First-principles data

Formula; Space group; System; Method; Work function [eV]
La3Pt2Si2N3; I4/mmm; (101) surface, ending in half a plane of La over N and La; r2SCAN; 2.09
cubic Sc6Ru7Al16; Fm-3m; (1 1 0) surface, outermost layer 2 Al, subsurface 2 Sc; r2SCAN; 4.11
tetragonal SrPd2Al9; I41/amd; (1 0 1) surface, outermost layer Sr, subsurface 2 Al; r2SCAN; 3.00
tetragonal YPd2GeSi; I4mm; (0 0 1) surface, outermost layer a half-occupied layer of Ge, subsurface Y; r2SCAN; 4.27
orthorhombic W3B; Cmcm; (1 0 0) surface, outermost layer W3B, subsurface W3B; r2SCAN; 4.23
monoclinic AsTeSe4; C2/m; (2 0 1) surface, outermost layer a half-occupied layer of Se, subsurface Te; r2SCAN+rVV10; 4.95
tetragonal Sc2Sb; P4/nmm; (1 1 0) surface, outermost layer a half-occupied layer of Sc, subsurface ScSb; r2SCAN; 3.35
cubic EuTl3; Pm-3m; (1 1 1) surface, outermost layer EuTl3, subsurface EuTl3; r2SCAN; 3.43
L10 CoNi; -; (1 0 1) surface, outermost layer CoNi, subsurface CoNi; r2SCAN; 5.00
tetragonal Sc2MgSi2; P4/mbm; (1 0 0) surface, outermost layer Si, subsurface Sc; r2SCAN; 4.18
cubic Y4Si3; I-43d; (1 0 0) surface, outermost layer a half-occupied layer of Y, subsurface 2 Si; r2SCAN; 3.73
orthorhombic Sr3Ag4In4; Immm; (0 0 1) surface, outermost layer Ag, subsurface 2 In; r2SCAN; 3.88
YRhSi; Pnma; (100) surface, ending in half a plane of Y over Rh; r2SCAN; 2.47
CaAgAu2Ga2; P-3m1; (0001) surface, ending in half a plane of Ag over AuGa; r2SCAN; 4.23
tetragonal CdIn2SnAs4; I-42m; (0 0 1) surface, outermost layer CdSn, subsurface 2 As; r2SCAN+rVV10; 4.31
rhombohedral Mo3N2; R-3m; (01-12) surface, outermost layer N, subsurface Mo; r2SCAN; 4.34